Calculated properties

A sheet of WReSeS3 (+2% uniaxial strain along a shortest lattice vector) was studied in GGA-PBEsol (remark: doubtful), where its work function φ equals 4.1 eV.

tetragonal MnCo2Fe9 in P4/mmm, tetragonal was studied in PET-OMat-S (machine-learned potential), where its isotropic shear modulus μ (Hill approximation) equals 77.39 GPa, its isotropic Young's modulus in the Voigt–Reuss–Hill (VRH) scheme equals 135.3 GPa, its elastic modulus C11 equals 65.70 GPa, its elastic modulus C12 equals 10.47 GPa, its elastic modulus C13 equals 24.75 GPa and its elastic modulus C33 equals 78.73 GPa.

trigonal Ba3Nb2TiO9 in P-3m1, trigonal (under 5 GPa pressure) was studied in HSE06, where its density of states within about 0.4 eV of the Fermi energy equals 0.199 states/eV per atom.

Within GGA-PBEsol, Ba2CoHgO4 in P2/m is found to have a ρ of 5.550 g/cm^3, a mean NN distance of 2.034 Å, a unit-cell parameter a of 6.607 Å, a lattice parameter b of 4.078 Å, a c-axis lattice parameter of 7.146 Å and an angle β between the conventional lattice vectors a and c of 111.7 degrees.